{"formula": "gaseous GeCl2(NMe2)", "case": "name: dichloro(dimethylamido)germanium", "xc": "ωB97M-V//ωB97X-D3(BJ)", "remark": "not checked against measurements; the ion is at best metastable", "IE_ad [eV]": 7.37}
{"formula": "gaseous Cu(MeCp)2", "case": "name: bis(methylcyclopentadienyl)copper", "xc": "ωB97M-V//ωB97X-D3(BJ)", "remark": "not checked against measurements; a ground state's spin is unsure", "IE_ad [eV]": 6.57}
{"formula": "gaseous SnF4(OH2)", "case": "name: aquatetrafluorotin", "xc": "CCSD(T)//ωB97X-D3(BJ)", "remark": "not checked against measurements; DFT may falsely share the charge between the ion's pieces", "adiabatic ionization energy (AIE) with the cation as a loose complex of fragments [eV]": 12.07}
{"formula": "gaseous MoCl5(hmds)", "case": "name: (bis(trimethylsilyl)amido)pentachloromolybdenum", "xc": "ωB97M-V//ωB97X-D3(BJ)", "remark": "not checked against measurements; the ion is at best metastable", "adiabatic ionization energy (rearranged cation) [eV]": 7.54}
{"formula": "gaseous CoCl(CO)3", "case": "name: tricarbonylchlorocobalt", "xc": "CCSD(T)//ωB97X-D3(BJ)", "remark": "not checked against measurements; a large triples correction; a ground state's spin is unsure", "IE_ad [eV]": 8.55}